compound  space group  case  functional  lowest optical phonon at the zone centre (negative if imaginary) [cm⁻¹]
SnGe  C2/m  +3% biaxial strain in the (010) plane  PET-OMat-S (machine-learned potential)  45.39